{"formula": "monoclinic HfO2", "sg": "P21/c", "case": "Y on Hf's site next to interstitial Li, charge +1, spin 1/2, about C1 symmetry, nucleus: Hf with 7 O at 2.04 to 2.20 Å, 2.1 Å from the atom with the most spin", "xc": "hybrid DFT (HSE06)", "remark": "a lower, rearranged state exists; the isotropic part lacks core polarization", "¹⁷⁷Hf Fermi contact hyperfine interaction [MHz]": -20.7, "¹⁷⁷Hf anisotropic hyperfine parameter b (A∥ = a + 2b) [MHz]": -0.76}